{"formula": "amorphous mixed oxide of indium, gallium and zinc in the atomic proportions 10:1:1", "case": "In atom (bonded to 5 O at 2.07 to 2.29 Å), quenched sample no. 3, free of defects", "xc": "r2SCAN with semicore states", "remark": "such values missed their lab check, which had only other elements; a learned potential made the glass", "QCC C_Q for In-115 [MHz]": 128}
{"formula": "near-interfacial V_In defect containing 2 added H atoms, a-HfO2 on a-In3GaZn2O8", "case": "3.2 Å into the a-In3GaZn2O8 from interface 1", "xc": "r2SCAN", "remark": "one site in one model; not checked against measurements", "E_bind(2 H) referenced to free atoms, positive for binding, q = -1 for both initial and final states [eV]": 9.05, "EB (positive = exothermic binding) from 2 atomic H, midgap EF in a-In3GaZn2O8 [eV]": 9.05, "total energy gain from adding 2 free H atoms, with the Fermi level at the bottom of the conduction band of amorphous In3GaZn2O8 [eV]": 8.24}
{"formula": "RuAl", "sg": "Pm-3m", "case": "neutral Al vacancy, reconstructed, with one Ru atom moved from its own site to a site of Al, removed Al referred to the pure element", "xc": "r2SCAN", "remark": "not checked against measurements", "E_form [eV]": 3.88}
{"formula": "V_O in a-In-Ga-Zn-O (In:Ga:Zn = 1:4:1)", "case": "model 8 (174 atoms/cell)", "xc": "HISS", "remark": "a learned potential made the glass; not checked against measurements", "long-range migration barrier from the lowest-energy site, charge state +2 [eV]": 1.74}
{"formula": "the gas-phase dissociative ionization e⁻ + Ag(allyl) → Ag⁺ + allyl + 2 e⁻", "xc": "r2SCAN-D4//ωB97X-D3(BJ)", "remark": "not checked against measurements", "thermochemical threshold Eth(0 K) [eV]": 8.95}
{"formula": "α-cristobalite SiO2(101) surface with 4.9 single silanol groups per nm²", "case": "band of the antisymmetric C-H stretch of CH2 bonded to C and Si (mixed with the antisymmetric C-H stretch of CH2 bonded to two C; one mode per cell) at the reacting site after the step O-H* + Si(nPr)Cl3 → O-Si(nPr)Cl2* + HCl, 1.6 nm² surface cell", "xc": "PBEsol", "remark": "not checked against measurements; the product may have lower forms; rough, from few k-points", "in-plane infrared intensity Ix + Iy per cell [km/mol]": 1.0}
{"formula": "ferroelectric lithium metaniobate", "sg": "R3c", "case": "Cl_O center", "xc": "r2SCAN with HSE06 band edges + a polaron self-interaction correction", "remark": "such peaks were too low in GaN; this method missed its lab check on levels", "emission maximum assuming radiative hole capture by a center of charge 0 [eV]": 3.50}
{"formula": "c-diindium trioxide", "case": "P_O center, charge state +5, P relaxed off-center, resembling an interstitial–vacancy pair", "xc": "r2SCAN + T-matrix", "remark": "not checked against measurements; the defect's scattering is probably a little low; a weak resonance can come from the cell's size; rough, as an atom is too loosely held to be harmonic", "ν_res for phonon scattering [THz]": 0.77}
{"formula": "Ru(0001), with a full layer of H in fcc hollows", "case": "O atom (bonded to 3 Ru of the surface) of adsorbed atomic O, coverage 0.99 per nm²", "xc": "r2SCAN ΔSCF on r2SCAN+rVV10 geometries", "remark": "at best metastable, as a reacted form is lower; a bond of the surface opens", "O 1s binding energy (referenced to the Fermi level, calibrated to one measured line) [eV]": 529.97}
{"formula": "gas-phase reaction In(iPr-amd) + H2O → In(OH) + HiPr-amd", "case": "iPr-amd: N,N'-diisopropylacetamidinato", "xc": "r2SCAN-D4//PBE0-D3(BJ)", "remark": "not checked against measurements", "reaction enthalpy at 298 K [kJ mol⁻¹]": 17.4}
{"formula": "Hg3Sr", "sg": "P6_3/mmc", "case": "relaxed using the r2SCAN functional", "xc": "LAK + Boltzmann transport with a constant mean free path", "remark": "the same calculation in r2SCAN missed its lab check", "295 K Hall concentration (unsigned, from the mean Hall coefficient) [×10²² cm⁻³]": 3.41, "Hall-effect mobility at 295 K per nm of carrier mean free path [cm²/Vs]": 1.35}
{"formula": "bare TiN(100) surface", "case": "reaction ZnEt2 → C4H9Zn* + H* (by C-H scission, with the H going to the surface's N; ZnEt2 = diethylzinc), surface cell area 1.16 nm², p = 10 Pa", "xc": "transition-state theory on rev-vdW-DF2//r2SCAN+rVV10", "remark": "this method missed its lab check on sticking probabilities; with estimated vibrations", "log10 of the rate constant from the adsorbed state in s⁻¹ at 250 °C": 0.9}